DFT results

Task: estimate the r2SCAN+rVV10 result for a free-standing (110) film of 6 cation layers cut from tetragonal (P42/nmc) HfO2 (indexed on a 3.6 × 3.6 × 5.2 Å cell, with 1 × (3 O replaced by 2 N) on each face per 26 Å² cell) (remark: not checked against measurements; it may have no barrier to the lower form; only metastable; the k-mesh can miss a band edge).
Answer: mean electron affinity χ of the two faces, referenced to the bulk conduction band minimum 3.33 eV

Q: What does r²SCAN give for an O atom (bonded to 1 In and 2 Ga; 3.62 Å from the defect) at an O vacancy holding one H (charge +1; as H on metal; the missing O was bonded to 1 In and 2 Ga; nearest metals Ga at 1.8 Å, In at 2.0 Å, Ga at 2.7 Å, Ga at 3.0 Å and In at 3.2 Å) in amorphous oxide of In and Ga in the atomic ratio 1:1 (remark: such values missed their lab check; a learned potential made the glass)?
A: The electric quadrupole coupling constant C_Q of the O-17 nucleus is 5.24 MHz and the quadrupolar asymmetry parameter ηQ is 0.26.

Q: What does rev-vdW-DF2 give for the band of the O-C stretch of CH3 bonded to O (mixed with the skeletal bend at Si bonded to C and three O; 2 modes per cell) at the reacting site after the step O-H* + Si(nPr)(OMe)3 → O-Si(nPr)(OMe)2* + MeOH on α-cristobalite SiO2(101) surface with 4.9 single silanol groups per nm² (1.6 nm² cell) (remark: such values missed their lab check in r2SCAN+rVV10; the product may have lower forms)?
A: The harmonic vibrational frequency (intensity-weighted average) is 1058 1/cm.

Task: estimate the r2SCAN ΔSCF on r2SCAN+rVV10 geometries result for a C atom (in C3H9Si; bonded to 3 H and Si; one of 3 alike) of reacted SiHMe3 (split into C3H9Si (on Ir) and H (on Ir)) on adsorbate-free Ir (111) facet (coverage 0.98 per nm²) (remark: not checked against measurements; other products may be lower).
Answer: core-level C 1s binding-energy shift (relative to C bonded to 3 H and Si in gaseous SiHMe3, after adding the adsorbate-free surface's work function) -1.41 eV, initial-state part of the C 1s shift (relative to C bonded to 3 H and Si in gaseous SiHMe3, after adding the adsorbate-free surface's work function) 0.68 eV and final-state (screening) part of the C 1s shift (relative to C bonded to 3 H and Si in gaseous SiHMe3, after adding the adsorbate-free surface's work function) -2.09 eV

Task: estimate the GGA-PBEsol result for TiN (space group Fm-3m) (in tension along [210], other stresses relaxed) (remark: not checked against measurements; in r2SCAN an instability sets in before the peak).
Answer: engineering tensile strain at peak stress 16.1 %

Task: estimate the scalar-relativistic ωB97M-V result for a free pair of neutral cobalt and zinc atoms (lowest electronic state found, relative to the separate atoms) (remark: not checked against measurements).
Answer: pair interaction energy at an interatomic distance of 1.2 Å 35.98 eV, pair interaction energy at an interatomic distance of 1.3 Å 23.21 eV, pair interaction energy at an interatomic distance of 1.4 Å 15.16 eV, pair interaction energy at an interatomic distance of 1.5 Å 9.802 eV, pair interaction energy at an interatomic distance of 1.6 Å 6.275 eV and pair interaction energy at an interatomic distance of 1.8 Å 2.436 eV

Task: estimate the harmonic transition-state theory on rev-vdW-DF2 result for the surface reaction cyclo[CCHCHCHCHCH](ads) → cyclo[CCCHCHCHCH](ads) + H(ads) on Ru(10-15) (remark: this method missed its lab check on barriers).
Answer: lg(k_fwd/s⁻¹) at 200 °C 6.5, lg(k_fwd/s⁻¹) at 300 °C 7.7, lg(k_fwd/s⁻¹) at 400 °C 8.6 and log10 of the site-normalized backward rate constant in s⁻¹ at unit coverages, 300 °C 7.3

Task: estimate the r²SCAN result for Ca solute atom at an Zn lattice site near the I2 SF on (0001) of ZnO (space group P63mc, #186) (charge 0).
Answer: Bader charge on Ca at the site closest to the fault plane 1.53 e, nearest-neighbour distance of Ca at the site closest to the fault plane 2.186 Å, Bader charge of Ca far from the fault 1.54 e, shortest interatomic distance to Ca at a site far from the fault 2.184 Å and ΔV_rel at a site remote from the fault plane 8.7 Å³